First-principles data

ordered MgS$_{0.2}$Te$_{0.8}$ (space group R3m, no. 160); r²SCAN; directionally averaged hole effective mass (harmonic mean) 0.545 mₑ
KB$_2$AsO$_6$ (space group R-3, no. 148); TASK (remark: doubtful); directionally averaged hole effective mass (harmonic mean) 2.974 mₑ
MgZnHfTiN4 (space group P2/m); rSCAN (remark: doubtful); directionally averaged hole effective mass (harmonic mean) 0.780 mₑ
Ca$_4$TiSiO$_8$ (space group Cmmm, no. 65); MS2 (remark: doubtful); directionally averaged hole effective mass (harmonic mean) 1.380 mₑ